Compound & Space group & System & Theory & Remark & Energy of formation [eV] \\
\hline
Mg1 O3 Sn2 & Pmmn & neutral O_{i}, relative to the pure elements, supercell of 24 atoms & HSE06+D3(BJ) & doubtful: it includes the strain energy of another functional's geometry & -2.55 \\
Ba6 Hf1 O8 & Fm-3m & neutral V_{O} (6-fold site), relative to the pure elements, supercell of 30 atoms & r²SCAN & - & 6.85 \\
Au1 Ga4 Ge3 Sr2 & P-4m2 & neutral Sr_{i}, relative to the pure elements, supercell of 40 atoms & optB88-vdW & doubtful: it includes the strain energy of another functional's geometry & 2.13 \\
Cd2 Mg1 S4 Zn1 & R3m & neutral V_{Cd} (site 1 of 2), relative to the pure elements, supercell of 32 atoms & GGA-PBEsol & - & 3.97 \\
Ag4 Sr1 & I4/mmm & neutral V_{Ag} (5-fold site), 25-atom cell, Ag-rich growth conditions & r2SCAN+SOC & - & 0.56 \\
Ca3LaZn8 & P3 & neutral Zn vacancy (site 3 of 4), 36-atom cell, from the pure elements & r2SCAN+SOC & doubtful: it includes the strain energy of another functional's geometry & 1.01 \\
Ba3 Mo1 O9 Y2 & P-3m1 & neutral V_{O} (6-fold site), relative to the pure elements, supercell of 30 atoms & r²SCAN & doubtful & 5.32 \\
Pt2 Sc1 Zn1 & I4/mmm & neutral Pt_{Sc}, relative to the pure elements, supercell of 32 atoms & GGA-PBEsol & - & 2.05 \\
TiMoAl4 & I-4m2 & neutral Mo vacancy, 48-atom cell, from the pure elements & PET-OMat-S (machine-learned potential) & - & 0.38 \\
Mo4 Si3 Ta1 & C2/c & neutral V_{Ta}, relative to the pure elements, supercell of 32 atoms & r2SCAN+SOC & doubtful: it includes the strain energy of another functional's geometry & 1.45 \\
B2 Cu2 O6 Sr1 & I4/mcm & neutral O_{i}, relative to the pure elements, supercell of 44 atoms & r2SCAN+D3(BJ)-ATM & not the ground state; doubtful: it includes the strain energy of another functional's geometry & 0.84 \\
Al2 C2 Cr1 Ti3 & P3m1 & neutral V_{Ti} (site 1 of 3), relative to the pure elements, supercell of 32 atoms & mBEEF & doubtful: it includes the strain energy of another functional's geometry & 3.96 \\